DFT results

We ran ωB97M-V//ωB97X-D3(BJ) on the gas-phase dissociation PHEt⁻ → PEt + H⁻ (remark: not checked against measurements) and found that its fragmentation energy at 0 K is 3.48 eV.
When the gas-phase dissociation IrH(chd)⁺ → IrH + chd⁺ (chd: 1,3-cyclohexadiene) is calculated with ωB97M-V//ωB97X-D3(BJ) (remark: not checked against measurements), the fragmentation energy at 0 K is 3.25 eV.
We ran ωB97M-V//ωB97X-D3(BJ) on the gas-phase reaction IrF(CO)3⁻ → Ir(CO)3⁻ + F (remark: not checked against measurements; far from the other functionals) and found that its fragmentation energy at 0 K is 3.64 eV.
When the gas-phase dissociation HCOOMe⁻ (in loosely held pieces) → O2CH⁻ + CH3 (parent molecule: methyl formate) is calculated with ωB97M-V//ωB97X-D3(BJ) (remark: not checked against measurements; the ion is at best metastable), the fragmentation energy at 0 K is 0.16 eV.
We ran ωB97M-V//ωB97X-D3(BJ) on loss of F⁺ from gas-phase PdOF⁺ leaving neutral PdO (remark: not checked against measurements) and found that its fragmentation energy at 0 K is 9.99 eV.
We ran ωB97M-V//ωB97X-D3(BJ) on the gas-phase dissociation Y(MeCp)⁻ → Y + MeCp⁻ (remark: not checked against measurements; an atom's spin-orbit lowering may be too small) and found that its fragmentation energy at 0 K is 2.67 eV.
We ran ωB97M-V//ωB97X-D3(BJ) on the gas-phase dissociation WCl5(NCO)⁺ → WCl4(NCO) + Cl⁺ (remark: not checked against measurements; far from the other functionals) and found that its fragmentation energy at 0 K is 4.95 eV.
We ran ωB97M-V//ωB97X-D3(BJ) on the TeO(OH)⁻ + OH dissociation channel of gas-phase TeO(OH)2⁻ (remark: not checked against measurements) and found that its fragmentation energy at 0 K is 2.64 eV.
When the gas-phase dissociation Ir(MeCp)(cod)⁻ → Ir(MeCp)⁻ + cod (cod: 1,5-cyclooctadiene) is calculated with ωB97M-V//ωB97X-D3(BJ) (remark: not checked against measurements; the ion is at best metastable), the fragmentation energy at 0 K is 3.36 eV.
We ran ωB97M-V//ωB97X-D3(BJ) on the gas-phase dissociation Mg(OH)(OiPr)⁻ → Mg(OiPr) + OH⁻ (remark: not checked against measurements) and found that its fragmentation energy at 0 K is 3.22 eV.
We ran ωB97M-V//ωB97X-D3(BJ) on the gas-phase dissociation Ru(O)H2⁺ (rearranged) → Ru(O)H⁺ + H (remark: not checked against measurements; a ground state's spin is unsure) and found that its fragmentation energy at 0 K is 3.92 eV.
When loss of O⁺ from gas-phase AsOI⁺ leaving neutral AsI is calculated with ωB97M-V//ωB97X-D3(BJ) (remark: not checked against measurements), the fragmentation energy at 0 K is 9.27 eV.
When the gas-phase dissociation ZnEt(OtBu)⁻ → Zn(OtBu)⁻ + C2H5 is calculated with ωB97M-V//ωB97X-D3(BJ) (remark: not checked against measurements; the ion is at best metastable), the fragmentation energy at 0 K is 1.13 eV.
When the reaction GaF2⁺(g) → GaF⁺(g) + F(g) is calculated with ωB97M-V//ωB97X-D3(BJ) (remark: not checked against measurements), the fragmentation energy at 0 K is 4.18 eV.
We ran ωB97M-V//ωB97X-D3(BJ) on the W(CO)2⁻ + PH3 dissociation channel of gas-phase W(CO)2(PH3)⁻ (remark: not checked against measurements; spin-contaminated) and found that its fragmentation energy at 0 K is 1.65 eV.
When the gas-phase dissociation Si2H4⁻ → SiH2⁻ + SiH2 (parent molecule: disilene) is calculated with ωB97M-V//ωB97X-D3(BJ) (remark: not checked against measurements), the fragmentation energy at 0 K is 2.55 eV.
When PF3 elimination from gaseous Ni(PF3)4⁺ yielding Ni(PF3)3⁺ is calculated with ωB97M-V//ωB97X-D3(BJ) (remark: not checked against measurements; the double hybrid and the other functionals disagree), the fragmentation energy at 0 K is 0.92 eV.
We ran ωB97M-V//ωB97X-D3(BJ) on the gas-phase dissociation SiH2(NMe2)2⁺ → SiH2(NMe2) + NMe2⁺ (remark: not checked against measurements; a ground state's spin is unsure; the ion is taken intact, though it has a lower isomer) and found that its fragmentation energy at 0 K is 5.12 eV.
When the reaction MoCl2I⁺(g) → MoCl2⁺(g) + I(g) is calculated with ωB97M-V//ωB97X-D3(BJ) (remark: not checked against measurements), the fragmentation energy at 0 K is 2.35 eV.
We ran ωB97M-V//ωB97X-D3(BJ) on the gas-phase dissociation ZrCl(OH)2⁻ → ZrCl(OH) + OH⁻ (remark: not checked against measurements; a ground state's spin is unsure) and found that its fragmentation energy at 0 K is 4.61 eV.
We ran ωB97M-V//ωB97X-D3(BJ) on the gas-phase dissociation TaH2F⁺ → TaHF + H⁺ (remark: not checked against measurements; a ground state's spin is unsure) and found that its fragmentation energy at 0 K is 8.92 eV.
When the gas-phase dissociation RhCp(CO)(OH2)⁺ → Rh(CO)(OH2)⁺ + Cp is calculated with ωB97M-V//ωB97X-D3(BJ) (remark: not checked against measurements; a ground state's spin is unsure), the fragmentation energy at 0 K is 3.49 eV.
We ran ωB97M-V//ωB97X-D3(BJ) on the gas-phase dissociation BMe(OtBu)⁺ → B(OtBu) + CH3⁺ (remark: not checked against measurements) and found that its fragmentation energy at 0 K is 6.85 eV.
We ran ωB97M-V//ωB97X-D3(BJ) on the gas-phase dissociation GeMeEt⁺ → GeMe + C2H5⁺ (remark: not checked against measurements) and found that its fragmentation energy at 0 K is 2.85 eV.